Calculated properties

1. C migration along the Σ9 (221)[1-10] symmetrical tilt grain boundary in fcc Cu: PBEsol (remark: the same calculation in r2SCAN missed its lab check) segregation energy from its most stable site in bulk Cu (negative if bound) -0.75 eV